DFT results

| Formula | Symmetry | Theory | Remark | Highest optical phonon frequency at Γ [cm^-1] |
|---|---|---|---|---|
| Pb2SeTe | Pmm2 | optB88-vdW | without LO-TO splitting | 86 |
| PdSnSe2 | R-3m | GGA-PBEsol | without LO-TO splitting | 149 |